First-principles data

r²SCAN+rVV10 run on m-ZrO2 (001) slab in vacuum (P21/c, 6 cation layers), H2O adsorbed on both faces, 2 per 27 Å² on each (remark: not checked against measurements) finished: mean surface M–(μ_1-H2O) distance = 2.38 Å, ⟨q_Bader⟩ of μ_1-H2O at the surface = 0.02 e